First-principles data

DFT-PBEsol predicts that a neutral cadmium-on-mercury antisite defect in trigonal ZnHgCdS$_{3}$ [P3m1, #156] (24-atom supercell, elemental reference states) (remark: doubtful: it includes the strain energy of another functional's geometry) has a formation energy of -0.90 eV. DFT (r2SCAN) gives a neutral iron-on-nickel antisite defect in cubic NiPtFe$_{6}$ [Fm$\bar{3}$m, #225] (32-atom supercell, elemental reference states) (remark: doubtful: it includes the strain energy of another functional's geometry) a formation energy of 0.29 eV. PET-OMAD-S (machine-learned potential) gives a neutral vacancy on the tungsten sublattice (site 1 of 2) in hexagonal ordered W$_{0.8}$Mo$_{0.2}$N [P$\bar{6}$m2, #187] (40-atom supercell, elemental reference states) a formation energy of -2.35 eV. MACE-MPA-0 (machine-learned potential) predicts that a neutral S-on-Mo antisite in a sheet of MoW2S6 (36-atom cell, from the pure elements) has a formation energy of 5.00 eV. rVV10 gives a neutral Sn-on-Pb antisite (site 1 of 2) in Pb2SnTiO6 [R3m] (30-atom cell, from the pure elements) (remark: doubtful: it includes the strain energy of another functional's geometry) a formation energy of 0.30 eV. SevenNet-l3i5 (machine-learned potential) gives a neutral vacancy on the oxygen sublattice (site 5 of 6) in trigonal YLa$_{3}$O$_{6}$ [P3m1, #156] (30-atom supercell, elemental reference states) a formation energy of 6.51 eV. DFT-PBE gives a neutral tin interstitial in tetragonal Sn$_{2}$CGe [P$\bar{4}$m2, #115] (32-atom supercell, elemental reference states) a formation energy of 1.98 eV. DFT-PBEsol gives a neutral S vacancy (site 2 of 4) in AgCu3As4S4 [Pm] (24-atom cell, from the pure elements) a formation energy of 2.14 eV.